Computed values

When gaseous SiOClBr (name: bromochlorooxosilicon) is calculated with ωB97M-V without VV10//ωB97X-D3(BJ), the permanent dipole moment is 3.38 D.
When gaseous Ru(MeCp)2 (name: bis(methylcyclopentadienyl)ruthenium) is calculated with ωB97M-V without VV10//ωB97X-D3(BJ), the permanent dipole moment is 0.50 D and the α_iso (static, electronic) is 23.1 Å^3.
We ran scalar-relativistic r2SCAN on a two-atom system of uncharged Si and Kr in free space (lowest state found, a positive value means Kr is the positive end of the dipole) and found that its dipole moment μ at an interatomic distance of 0.2 Å is 2.08 D, its dipole moment μ at an interatomic distance of 0.25 Å is 1.01 D, its dipole moment μ at an interatomic distance of 0.3 Å is 0.38 D, its dipole moment μ at an interatomic distance of 0.35 Å is 0.29 D, its dipole moment μ at an interatomic distance of 0.4 Å is 0.59 D and its dipole moment μ at an interatomic distance of 0.45 Å is 0.89 D.
We ran scalar-relativistic r2SCAN on a two-atom system of uncharged Te and Xe in free space (lowest state found, a positive value means Xe is the positive end of the dipole) and found that its dipole moment μ at an interatomic distance of 0.35 Å is 2.11 D, its dipole moment μ at an interatomic distance of 0.4 Å is 0.45 D, its dipole moment μ at an interatomic distance of 0.45 Å is 0.04 D, its dipole moment μ at an interatomic distance of 0.5 Å is -0.32 D, its dipole moment μ at an interatomic distance of 0.6 Å is 0.60 D and its dipole moment μ at an interatomic distance of 0.7 Å is 0.07 D.